| Formula | Symmetry | System | Theory | Average electron effective mass [m0] |
|---|---|---|---|---|
| antifluorite rubidium sulphide | Fm$\bar{3}$m | +0.8% (001) biaxial strain | GGA-PBEsol | 0.34 |